crystal, symmetry, system, functional, remark, electron affinity (EA) [eV]
MgSnSi2O6, -, "neutral point defect Mg(Si) in a sheet, 30-atom cell", HSE06 hybrid DFT, doubtful, 4.5
tetragonal Ga2SiSe, I-42d, "(110) face, 10.0 Å film", r²SCAN+rVV10, -, 4.3